Calculated properties

PET-OMat-S (machine-learned potential) gives orthorhombic niobium phosphide (Nb5P) (Cmmm) a lowest optical phonon at the zone centre (negative if imaginary) of 23.25 cm⁻¹.
HSE06 gives rhombohedral CdGa4Sb4Se (R3m) a calculated smallest direct gap of 0.737 eV.
PBEsol+SOC gives tetragonal calcium lanthanum cobalt germanide (CaLaCo4Ge4) (P4/mmm) a calculated band gap of 0.0 eV.
PBEsol gives cubic intermetallic TaCo2 (Fd-3m) (under biaxial strain of +0.75% in the (001) plane) a magnetic moment of 0.2 μB per atom.
r²SCAN+rVV10 predicts that triclinic C10H4Cl5NO2S (P-1) (-3% uniaxial deformation along [001]) has a calculated smallest direct gap of 2.360 eV.
PBEsol predicts that monoclinic Sr5N2Se2 (C2/m) (ε_biax = +3% in the (001) plane, all other strains zero) has a hole mass (harmonic mean over directions) of 1.524 m_e, an energy relative to the unstrained cell of 16.78 meV/atom and a mean in-plane stress, positive in tension of 3.322 GPa.
rVV10 predicts that monoclinic SrCdSCl2 (P2/m) has a calculated smallest direct gap of 1.575 eV.
GFN1-xTB (tight binding) gives orthorhombic tin germanide (SnGe3) (Imm2) a volume of 26 Å³ per atom.
HSE06 gives Ti4PtNiAl6 (Imm2) a density of states within about 0.4 eV of the Fermi level of 0.463 states/eV per atom.
PET-OMat-S (machine-learned potential) predicts that hexagonal intermetallic HoFe3Zn2 (P6/mmm) has a lowest optical phonon at the zone centre (negative if imaginary) of 40.89 cm⁻¹.
r2SCAN gives tetragonal intermetallic CaPt2AlSn (P4/nmm) a density of states within about 0.2 eV of the Fermi level of 0.544 states/eV per atom.
r2SCAN predicts that tetragonal CuO (cupric oxide) (P42/mmc) (applied [001]–[100] shear of +1.5%) has a calculated band gap of 0.0 eV.
r2SCAN gives tetragonal Na2ZnSiSe4 (I-4) a formation energy of -1.0 eV per atom.
MACE-MPA-0 (machine-learned potential) gives CdCo2AsP (I4mm) an elastic constant C44 of 15.51 GPa, a Poisson's ratio (Hill average) of 0.403, a longitudinal speed of sound in a polycrystal of 4.442 km/s, a transverse speed of sound in a polycrystal of 1.788 km/s and an elastic Debye temperature of 245.6 K.
r²SCAN+D3(BJ) predicts that monoclinic C10H8Br2Fe (P21) (at 1 GPa) has a lowest optical phonon at the zone centre (negative if imaginary) of 35.93 cm⁻¹.
HSE06 gives tetragonal Cd3HgS3Se (P4/mmm) a calculated band gap of 0.0 eV.
r2SCAN predicts that monoclinic intermetallic Ni8Sn3 (C2/m) has an elastic Debye temperature of 345.9 K.
r²SCAN+rVV10 gives monoclinic intermetallic Ba4CoNi3Ga8 (Cm) a calculated band gap of 0.0 eV.
r2SCAN predicts that orthorhombic Li3NbS2Se2 (Cmm2) has a calculated smallest direct gap of 3.065 eV.
revTPSS gives Ga2BN3 (Imm2) (at 2.5 GPa) a volume of 9 Å³ per atom.
MACE-MPA-0+D3(BJ) (machine-learned potential) predicts that monoclinic Cd3Zn3S4Se2 (C2/m) has a volume of 19 Å³ per atom.
HSE12 gives orthorhombic intermetallic TiAlMo5 (Fmm2) (at 6 GPa) a calculated band gap of 0.0 eV.
PBEsol gives NpTe (Pm-3m) a lattice constant a of 3.685 Å, a density of 12.10 g/cm³ and a mean distance to the nearest neighbour of 3.192 Å.
PBEsol predicts that hexagonal cesium scandium sulfide (CsScS2) (P63/mmc) has an electron effective mass of 0.53 electron masses.
r2SCAN gives tetragonal Y2O2Te (yttrium oxytelluride) (I4/mmm) (under biaxial strain of +2% in the (110) plane) (remark: doubtful) an electron effective mass of 1.63 electron masses.
SevenNet-l3i5+D3(BJ) (machine-learned potential) predicts that trigonal intermetallic Ba3Mg2Cu2Bi4 (P-3m1) (under biaxial strain of -2% in the (0001) plane) has an energy relative to the unstrained cell of 5.898 meV/atom and a mean in-plane stress, positive in tension of -1.498 GPa.
r2SCAN gives NbTa5Mo6 (Immm) (at 3 GPa) a lattice constant a of 4.529 Å, a lattice constant b of 6.403 Å, a lattice constant c of 13.60 Å, a density of 13.25 g/cm³, a mean distance to the nearest neighbour of 2.771 Å and a shortest distance from Nb to its first shell of neighbours of 2.771 Å.
AM05 gives rhombohedral cobalt chromium fluoride (CoCrF6) (R-3) (remark: doubtful: the run may have ended in a false, metastable or unconverged electronic or spin state) a density of states within about 0.2 eV of the Fermi level of 1.081 states/eV per atom, a spin polarisation near the Fermi level of 14.84 % and a largest spin moment on one atom of 0.099 μB.
LDA gives hexagonal intermetallic MgPtGa (P-6m2) a volume of 16 Å³ per atom.
SevenNet-0 (machine-learned potential) gives orthorhombic intermetallic Ca4Pd3Zn (Pmm2) a formation energy of -0.6 eV per atom.
r2SCAN gives MgAl2O4 spinel (Fd-3m) (-1.5% uniaxial strain along [111]) a median energy of the optical transitions of 13.99 eV, an energy relative to the unstrained cell of 2.589 meV/atom and a uniaxial stress, positive in tension of -5.632 GPa.
TPSS gives hexagonal intermetallic Co3Ni (P63/mmc) a density of states within about 0.2 eV of the Fermi level of 0.633 states/eV per atom, a spin polarisation near the Fermi level of -51.80 % and a largest spin moment on one atom of 1.659 μB.